Computed values

When HfSbSiSe6 (C2/m) is calculated with PET-MAD, harmonic, on a structure that the potential relaxed and DFT didn't, the lowest Γ-point optical phonon frequency from a machine-learned potential (negative if imaginary) is 17 cm^-1, the highest zone-centre mode wavenumber from an ML force field neglecting LO/TO splitting is 463 cm^-1, the lowest vibrational wavenumber among modes that double the unit cell (machine-learned force field, negative when imaginary) is 9 cm^-1, the most negative phonon frequency (MLIP, 0 if no imaginary modes) is 0 cm^-1, the maximum phonon frequency (machine-learning potential) is 463 cm^-1 and the first moment of the normalised phonon DOS from a machine-learned potential is 151 cm^-1.
We ran PET-MAD, harmonic, on a structure that the potential relaxed and DFT didn't on Sr5GeAs2 (Cmcm) and found that its lowest Γ-point optical phonon frequency from a machine-learned potential (negative if imaginary) is -37 cm^-1, its highest zone-centre mode wavenumber from an ML force field neglecting LO/TO splitting is 180 cm^-1, its lowest vibrational wavenumber among modes that double the unit cell (machine-learned force field, negative when imaginary) is -35 cm^-1, its most negative phonon frequency (MLIP, 0 if no imaginary modes) is -37 cm^-1 and its maximum phonon frequency (machine-learning potential) is 197 cm^-1.
When RuZrP2 (Cmc21) is calculated with PET-MAD, harmonic, on a structure that the potential relaxed and DFT didn't, the lowest Γ-point optical phonon frequency from a machine-learned potential (negative if imaginary) is 135 cm^-1, the highest zone-centre mode wavenumber from an ML force field neglecting LO/TO splitting is 437 cm^-1, the lowest vibrational wavenumber among modes that double the unit cell (machine-learned force field, negative when imaginary) is -9 cm^-1 and the maximum phonon frequency (machine-learning potential) is 442 cm^-1.
When MnScThO5 (Pc) is calculated with PET-OMat, harmonic, on a structure that the potential relaxed and DFT didn't, the lowest Γ-point optical phonon frequency from a machine-learned potential (negative if imaginary) is 33 cm^-1, the highest zone-centre mode wavenumber from an ML force field neglecting LO/TO splitting is 671 cm^-1, the lowest vibrational wavenumber among modes that double the unit cell (machine-learned force field, negative when imaginary) is 14 cm^-1, the most negative phonon frequency (MLIP, 0 if no imaginary modes) is 0 cm^-1, the maximum phonon frequency (machine-learning potential) is 671 cm^-1 and the first moment of the normalised phonon DOS from a machine-learned potential is 323 cm^-1.